{"compound": "water-induced Si–C bond scission in aqueous Si(NH₂)₃-CH₂SiH₃ (a molecular model of SiCN)", "system": "extra explicit H2O: 3, medium: pure water, mechanism: associative", "method": "ωB97M-V/C-PCM//B3LYP-D4", "remark": "this method missed its lab check", "Gibbs free energy of the reactant complex relative to the separated reactants at 25 °C [kJ/mol]": 20.1, "Gibbs free energy of the first transition state (Si-O bond formation) relative to the separated reactants at 25 °C [kJ/mol]": 78.6, "free-energy difference at 25 °C (first intermediate, an adduct, minus separated reactants) [kJ/mol]": 5.6, "G_rel of TS2 (Si–O forming, 2 × H transfer, 25 °C, zero at isolated reactants) [kJ/mol]": 97.7, "Gibbs energy ΔG of the 2nd intermediate (addition complex) relative to the infinitely separated reactants at 25 °C [kJ/mol]": 24.3, "Gibbs energy of the third transition state relative to the separated reactants (Si-C breaks and H transfer, 25 °C) [kJ/mol]": 115.8}